Simulation summary

Calculations on diffusion of the pair of substitutional Cu and a vacancy on Si sites along the Σ11 (113)[1-10] symmetric tilt grain boundary in fluorite NiSi2 with RPBE (remark: not checked against measurements) yield a segregation energy from the same defect in bulk NiSi2 (negative if bound) of -0.09 eV.